DFT results

Q: What does RPBE at r2SCAN's lattice give for a complex of O substituting for N and Ge substituting for Si (O(N)–Ge(Si)) in beta-Si3N4 (charge state -1, Cs symmetry)?
A: The mean separation of the defect's oxygen atom from 2 neighbouring silicon atoms is 1.645 Å.

Task: estimate the HSE06 hybrid DFT result for P substituting for Al (P(Al)) in α-Al2O3 (charge +1, spin 1/2, about C3 symmetry, nucleus: O with 3 Al at 1.81 to 1.94 Å, 2.23 Å from the atom with the most spin, mean of 3 alike) (remark: this charge is never the stable one).
Answer: p-projected spin magnetization within the atom's PAW sphere 0.081 electrons

Task: estimate the rev-vdW-DF2 result for the reaction 1/2 [RhCl3]2(g) + 1/2 B2H6(g) → Rh(s) + BCl3(g) + 3/2 H2(g) (remark: this method missed its lab check, putting depositions too far uphill).
Answer: reaction energy (electronic) -3.09 eV, reaction free energy ΔG(T = 200 °C, p_i = 1 bar for each gas) -4.02 eV, reaction free energy ΔG(T = 300 °C, p_i = 1 bar for each gas) -4.17 eV and reaction free energy ΔG(T = 400 °C, p_i = 1 bar for each gas) -4.33 eV

Q: What does optB88-vdW//PBE0-D3(BJ) give for the gas-phase reaction Al(N(CH3)2)2I → Al(N(CH3)2)2 + I (remark: not checked against measurements)?
A: The Δ_rH(298 K) is 336.7 kJ mol⁻¹.

Q: What does r2SCAN meta-GGA give for phosphorus on the iridium sublattice at the γ_us configuration for (111) slip by 1/6[11-2] in Ir (Fm-3m, no. 225) (remark: not checked against measurements; a lower structure may be missing)?
A: The E_seg at the site nearest the fault plane, negative for binding is -0.474 eV and the Δγ per 1% of sites (dilute random solution estimate) is -38.1 mJ/m².

Q: What does ωB97M-V//ωB97X-D3(BJ) give for the breakup of the free negative ion PbI4⁻ into PbI3 and I⁻ fragments (remark: not checked against measurements)?
A: The reaction energy for dissociation at 0 K is 2.20 eV.

Q: What does RPBE give for Sr2N (R-3m, no. 166) (remark: without dispersion, so weakly bound layers or chains may lie too far apart)?
A: The a (hexagonal axes) is 3.902 Å and the lattice parameter c (hexagonal setting) is 21.243 Å.

Q: What does ωB97X-D3(BJ) give for gaseous Zn(nPr)⁺ (singlet, cation of: propylzinc)?
A: The center–ligand internuclear distance R(Zn–C) is 2.013 Å.